| Formula | Symmetry | Functional | Result |
|---|---|---|---|
| gallium aluminum bromide Ga$_{3}$AlBr$_{6}$ | Cmc2$_{1}$ | r2SCAN+rVV10 | mean Bader charge on gallium atoms 0.68 e; mean Bader charge on aluminum atoms 2.36 e; mean Bader charge on bromine atoms -0.73 e |
| Ti$_{6}$CSb | R$\bar{3}$ | r2SCAN meta-GGA | Ti–C nearest-neighbor distance 2.09 Å; Ti–Sb nearest-neighbor distance 2.87 Å |
| manganese gallium silicide Mn$_{2}$Ga$_{2}$Si | P$\bar{3}$m1 | r2SCAN meta-GGA | real part of the dielectric function at 633 nm 2.0; imaginary part of the relative permittivity at 633 nm 18 |
| intermetallic Fe$_{2}$Ir | C2/m | r2SCAN meta-GGA | ω$_{p}$ 5.19 eV; rms electron group velocity at E$_{F}$ 5.20 ×10⁵ m/s; ρ$_{0}$ × λ 11.1 ×10⁻¹⁶ Ω m²; plasma frequency along the direction where it is lowest 4.62 eV; plasma frequency along the direction where it is highest 5.50 eV; product of resistivity and electron mean free path along the most favourable axis 10.3 ×10⁻¹⁶ Ω m² |
| Cs$_{5}$IBr$_{4}$ | Immm | r2SCAN+rVV10 | electric field gradient V$_{zz}$ at I 2.40 ×10²¹ V/m²; electric field gradient asymmetry η at the iodine nucleus 0.97; absolute value of the nuclear quadrupole coupling constant of iodine 39.9 MHz; highest pure quadrupole resonance frequency of iodine 10.6 MHz |
| Sr$_{2}$P$_{2}$S$_{6}$ | P2$_{1}$/c | r2SCAN shifted to the HSE06 gap | E$_{onset}$ (direct absorption, α = 1/μm) 4.45 eV; calculated blueshift of the absorption onset from the bandgap 0.17 eV; E$_{onset}$ (direct absorption, α = 10/μm) 4.64 eV; coefficient of direct absorption for 589 nm light 0.00 per μm; maximum theoretical PV efficiency for a 0.5-micrometer-thick absorber (direct absorption only) 0.0 % |
| Ag$_{3}$B$_{5}$O$_{9}$ | P2$_{1}$2$_{1}$2$_{1}$ | r2SCAN meta-GGA | K/G 1.71; longitudinal sound velocity v$_{L}$ 5.39 km/s; transverse speed of sound 3.09 km/s; Debye sound velocity v$_{D}$ 3.43 km/s; Debye temp. 470 K; minimal lattice thermal conductivity (k$_{min}$) 1.4 W m⁻¹ K⁻¹ |
| Ba$_{6}$AuSe$_{2}$I$_{3}$ | C2/m | r2SCAN+rVV10 | g(E$_{F}$) 0.33 per eV per atom |
| vimsite (CaB$_{2}$O$_{2}$(OH)$_{4}$) | - | r2SCAN meta-GGA | mean Bader charge on calcium atoms 1.67 e; mean Bader charge on hydrogen atoms 0.60 e; mean Bader charge on boron atoms 2.43 e; mean Bader charge on oxygen atoms -1.49 e |
| Sc4MgAl3 | P4/mmm | r2SCAN meta-GGA | g(E$_{F}$) 0.54 per eV per atom |
| Sc6Pt2S | P21/c | r2SCAN meta-GGA | calculated band gap 0.00 eV |
| CsGeVCl$_{6}$ | P312 | HSE06 hybrid DFT | calculated band gap 1.97 eV |
| cesium lithium iron iodide CsLiFe$_{2}$I$_{8}$ | P$\bar{3}$ | r2SCAN+U+rVV10 | size of the spin moment per iron atom with spin-orbit interaction included 3.80 μB |
| intermetallic La$_{8}$CoRu$_{2}$ | C2/m | r2SCAN meta-GGA | unscreened Drude ħω_p 2.05 eV; minimum unscreened ħω_p over polarizations 1.74 eV; lowest volume plasmon energy E$_{p}$ 10.56 eV; plasmonic quality factor −ε$_{1}$/ε$_{2}$ at 633 nm 0.26; solar-weighted absorptance of an optically thick sample 39 %; luminous transmittance of a 10 nm thick film 25 % |
| strontium magnesium zirconium sulfide Sr$_{2}$MgZrS$_{5}$ | Cmc2$_{1}$ | r2SCAN meta-GGA | effective electron mass in the a direction 0.28 m_0; m$_{e}$* along c 1.6 m_0; electron effective mass along [010] 8.6 m_0 |
| NbZn5 | Cmmm | r2SCAN meta-GGA | wavelength at the reflectance minimum 420 nm; reflectance at the local minimum of the reflection spectrum 46 % |